Task: estimate the r²SCAN result for Ni_Al (site 2 of 4) in ordered SrGa1.5Al2.5 (C222) (substituted fraction x = 1/15).
Answer: energy of substitution -0.50 eV

Q: What does HSE06 give for the BaCuBSe3(001) surface (C2/m) (slab thickness = 7.1 Å)?
A: The ionisation energy is 4.79 eV.